First-principles data

Li2Cu2PuS4 (space group C2/m) was studied in r2SCAN shifted to the HSE06 gap, where its real part of the refractive index at 589 nm with the electric field 19° off the a axis equals 2.41, its b-axis refractive index at 589 nm equals 2.19 and its RI at 589 nm (14° from the c axis) equals 2.55.
KAgHgBr6 (space group P1, No. 1) was studied in r2SCAN+rVV10 shifted to the HSE06 gap, where its real part of the refractive index at 589 nm with the electric field 50° off the a axis equals 1.89, its n (λ = 589 nm, E at 34° to b) equals 2.13 and its real part of the refractive index at 589 nm with the electric field 45° off the a axis equals 3.18.
TlPb2InBr6 (space group R3) was studied in r2SCAN shifted to the HSE06 gap + spin-orbit coupling, where its RI at 589 nm (polarization ⊥ c) equals 2.45 and its RI at 589 nm (along c) equals 2.34.
SrIn2S4 (space group Cmcm, No. 63) was studied in r2SCAN shifted to the HSE06 gap, where its n (E ∥ a, λ = 589 nm) equals 3.02, its b-axis refractive index at 589 nm equals 2.85 and its RI at 589 nm (along c) equals 3.00.
Within r2SCAN+rVV10 shifted to the HSE06 gap, KGeICl2 (space group P21/m) is found to have a refractive index n for 589 nm light polarised normal to (001) of 1.90, a b-axis refractive index at 589 nm of 1.98 and a n (E ∥ a, λ = 589 nm) of 2.77.
Rb5AsSe4Cl2 (space group Amm2) was studied in r2SCAN+rVV10 shifted to the HSE06 gap, where its n (E ∥ a, λ = 589 nm) equals 1.93, its b-axis refractive index at 589 nm equals 1.95 and its RI at 589 nm (along c) equals 1.94.
Within r2SCAN shifted to the HSE06 gap, LuRhF7 (space group P21, No. 4) is found to have a b-axis refractive index at 589 nm of 1.89, a real part of the refractive index at 589 nm with the electric field 4° off the a axis of 1.95 and a principal refractive index at 589 nm (axis nearly normal to the ab plane) of 2.14.
C14H11NO3S (space group P-1, No. 2) was studied in r2SCAN+rVV10 shifted to the HSE06 gap, where its RI at 589 nm (28° from the c axis) equals 1.75, its n (λ = 589 nm, E at 22° to b) equals 1.85 and its real part of the refractive index at 589 nm with the electric field 28° off the a axis equals 2.04.
InAsS3 (space group Pnma, No. 62) was studied in r2SCAN+rVV10 shifted to the HSE06 gap, where its n (E ∥ a, λ = 589 nm) equals 3.23, its b-axis refractive index at 589 nm equals 3.54 and its RI at 589 nm (along c) equals 3.34.
PdTeBr2 (space group P-1, No. 2) was studied in r2SCAN+rVV10 shifted to the HSE06 gap, where its n (λ = 589 nm, E at 29° to b) equals 4.01, its real part of the refractive index at 589 nm with the electric field 34° off the a axis equals 4.20 and its real part of the refractive index at 589 nm with the electric field 59° off the a axis equals 5.25.
Within r2SCAN shifted to the HSE06 gap, SrLa3VO8 (space group Cmcm, No. 63) is found to have a n (E ∥ a, λ = 589 nm) of 2.03, a b-axis refractive index at 589 nm of 2.00 and a RI at 589 nm (along c) of 2.01.
Within r2SCAN+U shifted to the HSE06 gap, NiAs2O6 (space group P-31m, No. 162) is found to have a RI at 589 nm (polarization ⊥ c) of 1.98 and a RI at 589 nm (along c) of 1.92.
Li3TeSe3Cl (space group R3m, No. 160) was studied in r2SCAN+rVV10 shifted to the HSE06 gap, where its RI at 589 nm (polarization ⊥ c) equals 2.48 and its RI at 589 nm (along c) equals 2.07.
Within r2SCAN+rVV10 shifted to the HSE06 gap, HfHSeBr (space group R3m, No. 160) is found to have a RI at 589 nm (polarization ⊥ c) of 2.95 and a RI at 589 nm (along c) of 2.65.
Within r2SCAN+U shifted to the HSE06 gap, Bi5V2O12 (space group C2, No. 5) is found to have a RI at 589 nm (3° from the c axis) of 2.63, a b-axis refractive index at 589 nm of 2.66 and a refractive index at 589 nm for light polarized almost perpendicular to the bc plane of 2.89.
Within r2SCAN+rVV10 shifted to the HSE06 gap, CeAg3Br7 (space group Cm, No. 8) is found to have a b-axis refractive index at 589 nm of 1.95, a refractive index n for 589 nm light polarised normal to (001) of 2.09 and a n (E ∥ a, λ = 589 nm) of 2.26.
Within r2SCAN+U shifted to the HSE06 gap, La4FeO8 (space group Cmmm, No. 65) is found to have a n (E ∥ a, λ = 589 nm) of 2.31, a b-axis refractive index at 589 nm of 2.27 and a RI at 589 nm (along c) of 2.30.
Within r2SCAN+rVV10 shifted to the HSE06 gap, Cs3TbDy2Se6 (space group C2/m, No. 12) is found to have a refractive index n for 589 nm light polarised normal to (001) of 2.36, a b-axis refractive index at 589 nm of 2.46 and a n (E ∥ a, λ = 589 nm) of 2.46.
Within r2SCAN shifted to the HSE06 gap, AmTaF7 (space group P21/m, No. 11) is found to have a RI at 589 nm (29° from the c axis) of 0.50, a b-axis refractive index at 589 nm of 0.76 and a real part of the refractive index at 589 nm with the electric field 33° off the a axis of 0.89.
Ca2SnGeTe4 (space group P2/m) was studied in r2SCAN+rVV10 shifted to the HSE06 gap, where its principal refractive index at 589 nm (axis nearly normal to the ab plane) equals 3.99, its b-axis refractive index at 589 nm equals 4.47 and its real part of the refractive index at 589 nm with the electric field 5° off the a axis equals 4.56.
BiInGeO5 (space group C2/c, No. 15) was studied in r2SCAN shifted to the HSE06 gap, where its n (E ∥ a, λ = 589 nm) equals 2.13, its refractive index n for 589 nm light polarised normal to (001) equals 2.16 and its b-axis refractive index at 589 nm equals 2.17.
Ba2AsF7 (space group C2/c, No. 15) was studied in r2SCAN shifted to the HSE06 gap, where its b-axis refractive index at 589 nm equals 1.56, its RI at 589 nm (53° from the c axis) equals 1.61 and its real part of the refractive index at 589 nm with the electric field 13° off the a axis equals 1.62.
thortveitite-type Cd2V2O7 was studied in r2SCAN shifted to the HSE06 gap, where its real part of the refractive index at 589 nm with the electric field 16° off the a axis equals 2.08, its b-axis refractive index at 589 nm equals 2.16 and its RI at 589 nm (30° from the c axis) equals 2.18.
Within r2SCAN shifted to the HSE06 gap, arsenopyrite-type RuSbTe (space group P21/c, No. 14) is found to have a b-axis refractive index at 589 nm of 4.70, a principal refractive index at 589 nm (axis nearly normal to the ab plane) of 4.89 and a real part of the refractive index at 589 nm with the electric field 7° off the a axis of 5.49.
Within r2SCAN+rVV10 shifted to the HSE06 gap, AgClO4·H2O (space group Pbca, No. 61) is found to have a n (E ∥ a, λ = 589 nm) of 1.67, a b-axis refractive index at 589 nm of 1.69 and a RI at 589 nm (along c) of 1.69.
Within r2SCAN+rVV10 shifted to the HSE06 gap, K2Pu2ZrSe6 (space group C2/m, No. 12) is found to have a principal refractive index at 589 nm (axis nearly normal to the ab plane) of 2.23, a real part of the refractive index at 589 nm with the electric field 4° off the a axis of 2.79 and a b-axis refractive index at 589 nm of 2.89.
FrTlTe2 (space group I4/mcm, No. 140) was studied in r2SCAN shifted to the HSE06 gap + spin-orbit coupling, where its RI at 589 nm (polarization ⊥ c) equals 2.93 and its RI at 589 nm (along c) equals 3.82.
Within r2SCAN+rVV10 shifted to the HSE06 gap, UO2(O2)·4H2O (space group C2/c, No. 15) is found to have a RI (589 nm, ⊥ bc plane) of 1.62, a b-axis refractive index at 589 nm of 1.73 and a RI at 589 nm (along c) of 1.76. Measurements on UO2(O2)·4H2O (C2/c) find a refractive index of 1.555 (studtite, at 589 nm, middle principal value) and a refractive index of 1.579 (at 589 nm, middle principal value).
Within r2SCAN+U shifted to the HSE06 gap, BiMnO4 (space group P2/c, No. 13) is found to have a refractive index n for 589 nm light polarised normal to (001) of 2.68, a b-axis refractive index at 589 nm of 3.18 and a n (E ∥ a, λ = 589 nm) of 3.07.
AlSCl (space group Pca21) was studied in r2SCAN+rVV10 shifted to the HSE06 gap, where its n (E ∥ a, λ = 589 nm) equals 1.95, its b-axis refractive index at 589 nm equals 1.92 and its RI at 589 nm (along c) equals 1.98.
TeSe2 (space group R-3m, No. 166) was studied in r2SCAN+rVV10 shifted to the HSE06 gap, where its RI at 589 nm (polarization ⊥ c) equals 5.32 and its RI at 589 nm (along c) equals 5.73.
Within r2SCAN shifted to the HSE06 gap, CuH (space group P63mc, No. 186) is found to have a RI at 589 nm (polarization ⊥ c) of 3.64 and a RI at 589 nm (along c) of 3.69.